Simulation summary

compound, symmetry, system, functional, result
Hf3Zn2CoGa3, P-6, -, PET-OMat-S (machine-learned potential), θD from the mean sound velocity 239.0 K
Cl3 Cs2 F3 Tl2, R3m, -, GGA-PBE, E_form -1.81 eV atom⁻¹
chalcopyrite cadmium tin diphosphide, -, -, optB88-vdW, average volume per atom 26.7 A^3/atom
Ga3 Ge2(10-11) surface, R-3m, 7.9 Å film, rev-vdW-DF2, calculated band gap 0.00 eV